Simulation summary

| Formula | Space group | System | Theory | Remark | Result |
|---|---|---|---|---|---|
| bare Si0.5Ge0.5(100), with buckled dimers (p(2×2)) | - | C atom (bonded to H and 2 O) of intact adsorbed HCOOH, coverage 0.82 per nm² | r²SCAN on r²SCAN+rVV10 geometries | one random arrangement of the alloy | ground-state QTAIM charge of C 1.62 e |
| clean Ge(100)-p(2×2) surface with asymmetric dimers | - | C atom (bonded to H and 2 C) of intact adsorbed hexafluoroacetylacetone (enol), surface coverage 0.78 nm⁻² | r²SCAN on r²SCAN+rVV10 geometries | - | ground-state QTAIM charge of C -0.07 e; Bader charge of C with the core hole (hole charge included) -1.21 e; ΔN_Bader of the adsorbate (core-hole state minus ground state, overestimates charge transfer) 0.32 |
| bare TiSi2 (001) substrate (C54 phase) | - | C atom (bonded to 2 H and O, and to Si of the surface) of intact adsorbed HCHO, surface coverage 0.64 nm⁻² | r²SCAN on r²SCAN+rVV10 geometries | the thin slab distorts; the surface is metastable, as it has a lower form | ground-state QTAIM charge of C -0.17 e; Bader charge of C with the core hole (hole charge included) -0.81 e; ΔN_Bader of the adsorbate (core-hole state minus ground state, overestimates charge transfer) 0.48 |
| bare AlN(10-10) | - | C atom (bonded to O and Mo, and to N of the surface; C-O 1.33 Å, C-Mo 2.22 Å, C-surface N 1.35 Å) of intact adsorbed Mo(CO)6, coverage 1.08 per nm² | r²SCAN on r²SCAN+rVV10 geometries | a bond of the surface opens | ground-state QTAIM charge of C 1.05 e |
| (101) facet of SiO2 in the α-cristobalite phase capped with 4.9 F per nm² | - | C atom (bonded to 3 H and N; C-N 1.45 Å; one of 3 alike) of intact adsorbed Hf(NEtMe)4, surface coverage 0.61 nm⁻² | r²SCAN on r²SCAN+rVV10 geometries | - | ground-state QTAIM charge of C 0.37 e; Bader charge of C with the core hole (hole charge included) -0.75 e; ΔN_Bader of the adsorbate (core-hole state minus ground state, overestimates charge transfer) 0.06; spread of the C 1s initial-state shifts across like atoms (highest minus lowest) 0.40 eV |
| α-Al2O3 (0001) (hydroxylated, bridging OH: 15.3 nm⁻²) | - | C atom (in a molecule with no bond to the surface; bonded to 4 C; C-C 1.51 to 1.54 Å) of intact adsorbed 2,2,6,6-tetramethyl-3,5-heptanedione (enol), surface coverage 0.73 nm⁻² | r²SCAN on r²SCAN+rVV10 geometries | - | ground-state QTAIM charge of C 0.12 e; Bader charge of C with the core hole (hole charge included) -1.00 e; ΔN_Bader of the adsorbate (core-hole state minus ground state, overestimates charge transfer) 0.06 |
| β-Si3N4(10-10) with 4.5 NH2 and 4.5 NH per nm² | - | C atom (in C5H7O2, which has no bond to the surface; bonded to H and 2 C) of reacted acetylacetone (enol) (split into C5H7O2 (with no bond to the surface) and H (on N)), coverage 0.76 per nm² | r²SCAN on r²SCAN+rVV10 geometries | other products may be lower | ground-state QTAIM charge of C 0.01 e; Bader charge of C with the core hole (hole charge included) -1.24 e; ΔN_Bader of the adsorbate (core-hole state minus ground state, overestimates charge transfer) 0.11 |
| bare, unpassivated (111) Cu2O | - | C atom (bonded to H and 2 C; one of 3 alike) of intact adsorbed pyridine, surface coverage 0.81 nm⁻² | r²SCAN on r²SCAN+rVV10 geometries | another termination may be more stable; the surface is metastable, as it has a lower form; includes a rearrangement of the slab | ground-state QTAIM charge of C 0.13 e; spread of the C 1s initial-state shifts across like atoms (highest minus lowest) 0.29 eV |
| monoclinic HfO2 | - | complex of a substitutional C impurity at the O site and a substitutional Sn impurity at the Hf site, charge +2, on the O site with 3 Hf at 2.04 to 2.14 Å, atom: C with 3 O at 1.40 to 1.45 Å, 1 Sn at 2.09 Å and 1 Hf at 2.72 Å, part of the defect | DFT-r2SCAN | - | C Bader charge q (ground state) 1.20 e |
| 4H-SiC | P63mc | Al on Si's site next to interstitial C, 4H polytype, charge +3, on the Si site with 4 C at 1.88 to 1.89 Å, atom: C with 2 C at 1.32 to 1.35 Å and 1 Al at 2.03 Å, part of the defect | DFT-r2SCAN | - | C Bader charge q (ground state) -0.97 e |
| bare Al(111) | - | C atom (in C2H5; bonded to 3 H and C; one of 2 alike) of the adsorbed product of the step ZnEt* → Zn* + Et* (earlier: ZnEt2 dissociates at its bond to Et), coverage 0.91 per nm² | r²SCAN on r²SCAN+rVV10 geometries | the product may have lower forms | ground-state QTAIM charge of C 0.01 e; Bader charge of C with the core hole (hole charge included) -1.11 e; ΔN_Bader of the adsorbate (core-hole state minus ground state, overestimates charge transfer) 0.39; spread of the C 1s initial-state shifts across like atoms (highest minus lowest) 0.06 eV |